Simulation summary

K5AgBi2 (P63/mmc) / DFT-r2SCAN / average volume per atom 42.2 Å^3/atom
GdRh₂Pb (Fm3̄m) / DFT-r2SCAN / formation enthalpy -0.55 eV atom⁻¹
Mg₂Ni₅B₄ (Fmmm) / DFT-r2SCAN / net spin moment 0.00 μB per atom
YFe₄B₁₂ (Immm), non-spin-polarized / DFT-r2SCAN / formation enthalpy 0.41 eV atom⁻¹
Ti2Ni3Ga (P-3m1) / DFT-r2SCAN / max. atomic moment 0.61 Bohr magnetons / saturation magnetization 0.15 T / absolute spin polarisation at the Fermi level 18 % / magnetic energy difference ΔE = E_other − EFM (lowest-energy other order) 18 meV per magnetic atom
Mn₃In₂O₈ (C2/m) / r2SCAN+U / average volume per atom 12.0 Å^3/atom
LiEuF₃ (Pnma) / r2SCAN+U, with Eu²⁺ and U = 5 eV / lowest-lying empty 4f level position calculated with r2SCAN + Hubbard U 15.1 eV / energy position of the topmost occupied 4f state from r²SCAN+U 4.2 eV
TiNb₃O₆ (R3̄) / DFT-r2SCAN / oxygen p-band centre (occupied states only) -5.23 eV
KCu₂F₄ (P1̄) / r2SCAN+rVV10 / formation enthalpy -1.95 eV atom⁻¹
RbAuCl₂ (Pa3̄) / DFT-r2SCAN / net spin moment 0.00 μB per atom
tetragonal YNbO4 (I41/a) / r2SCAN+rVV10 / density ρ 5.56 g cm⁻³ / decomposition energy ΔEd (compound minus competing phases) -114 meV atom⁻¹ / crystal binding energy relative to isolated atoms 7.27 eV atom⁻¹ [observed: density 5.7 g/cm³ (fergusonite, tetragonal, natural mineral)]
LiScCo₂Ga₂ (Cmc2₁) / DFT-PBEsol / average volume per atom 13.9 Å^3/atom